Calculated properties

HSE06+D3(BJ) predicts that C₁₆H₄F₁₀N₄ (space group P-1, triclinic) (at 2 gigapascals) has an electron effective mass of 2.32 m_0.
r2SCAN predicts that potassium tetratitanate (space group C2/m, monoclinic) (+2.4% strain applied along the [010] axis) has an electron effective mass of 2.87 m_0.
HSE06+D3(BJ) predicts that CH₇P₇O₄ (space group Pc, monoclinic) (at 3 gigapascals) (remark: doubtful) has an electron effective mass of 1.85 m_0.
rVV10 predicts that C₆H₇NO₃ (space group P2₁/m, monoclinic) (at 1.5 gigapascals) has an electron effective mass of 2.83 m_0.
rVV10 gives C4H10F4GeS2 (space group P21/c) (at 1.5 GPa) (remark: doubtful) an electron effective mass of 3.78 m_0.
r2SCAN+D3(BJ) predicts that ZrS₂O₆ (space group P-3m1, trigonal) (remark: doubtful) has an electron effective mass of 1.12 m_0.
r2SCAN+rVV10 predicts that tungsten trioxide (space group P2₁/c, monoclinic) has an electron effective mass of 0.67 m_0.
r2SCAN gives Bi₂ThLi₂ (space group P-3m1, trigonal) (at 3 gigapascals) an electron effective mass of 0.39 m_0.